| Compound | Symmetry | System | Method | Remark | Result |
|---|---|---|---|---|---|
| tetragonal tungsten silicide | No. 139 | point defect Mo$_{\mathrm{W}}$, on 1 of 9 sublattice sites | DFT (PBE) | - | electronic density of states near the Fermi level (within about 0.4 eV) 0.137 states/eV per atom |
| Hf$_2$SeTe$_3$ | No. 156 | point defect V$_{\mathrm{Hf}}^{0}$ (next to 3 Se and 3 Te), 24-atom simulation cell | PBE+D3(BJ) | - | electronic density of states near the Fermi level (within about 0.4 eV) 0.357 states/eV per atom |
| Si$_7$C | No. 38 | point defect Mg$_{\mathrm{Si}}$ (site 5 of 5), on 1 of 28 sublattice sites | DFT (LDA) | - | electronic density of states near the Fermi level (within about 0.4 eV) 0.146 states/eV per atom |
| HfZr2CN2 | P3m1 | P substituting for N (next to 3 Hf and 3 Zr), 25% P | DFT (PBEsol) | - | electronic density of states near the Fermi level (within about 0.4 eV) 0.288 states/eV per atom |
| YCo4Si | P-6m2 | Bi substituting for Si, 25% Bi | DFT (PBE) | - | electronic density of states near the Fermi level (within about 0.4 eV) 1.190 states/eV per atom; spin polarization P close to the Fermi level -55.49 %; net spin magnetic moment per cell 16.26 μ_B; largest on-site spin moment 1.512 μ_B |
| TiPdGe | No. 157 | point defect V$_{\mathrm{Ti}}^{0}$, 27-atom simulation cell | DFT (r2SCAN) | - | electronic density of states near the Fermi level (within about 0.4 eV) 0.589 states/eV per atom |
| O₆RuSnSr₂ | I4/m, no. 87 | - | DFT (PBEsol) | - | electronic density of states near the Fermi level (within about 0.4 eV) 0.361 states/eV per atom; spin polarization P close to the Fermi level -81.87 %; largest on-site spin moment 1.050 μ_B |
| Ta2Nb2C3 | R3m | - | DFT (PBEsol) | - | electronic density of states near the Fermi level (within about 0.4 eV) 0.358 states/eV per atom |
| titanium monoaluminide | No. 187 | point defect N$_{\mathrm{i}}^{0}$, 36-atom simulation cell | PW91 | - | electronic density of states near the Fermi level (within about 0.4 eV) 0.996 states/eV per atom |
| MoW$_2$N$_3$ | No. 155 | point defect V$_{\mathrm{W}}^{0}$, 24-atom simulation cell | DFT (PBE) | - | electronic density of states near the Fermi level (within about 0.4 eV) 0.451 states/eV per atom |
| LaIrSi$_3$ | No. 107 | point defect V$_{\mathrm{Si}}^{0}$ (4-fold site), 25-atom simulation cell | DFT (PBEsol) | - | electronic density of states near the Fermi level (within about 0.4 eV) 0.361 states/eV per atom |
| B1 yttrium monobismuthide | - | point defect H$_{\mathrm{i}}^{0}$, 32-atom simulation cell | PW91 | - | electronic density of states near the Fermi level (within about 0.4 eV) 0.191 states/eV per atom |
| TaWS2Se2 | P-6m2 | - | DFT (LDA) | - | electronic density of states near the Fermi level (within about 0.4 eV) 0.375 states/eV per atom |
| AgCuIn$_4$ | No. 97 | - | DFT (PBE) | - | electronic density of states near the Fermi level (within about 0.4 eV) 0.373 states/eV per atom |
| C15 NbCr$_2$ | - | point defect Nb$_{\mathrm{Cr}}^{0}$, 24-atom simulation cell | TPSS | doubtful: the average over energy may be far from the value at the Fermi level itself, and can even change the other way | electronic density of states near the Fermi level (within about 0.4 eV) 0.957 states/eV per atom |
| Li$_3$Ag | No. 194 | point defect Pd$_{\mathrm{Ag}}$, x_Pd = 25% | DFT (PBEsol) | - | electronic density of states near the Fermi level (within about 0.4 eV) 0.353 states/eV per atom |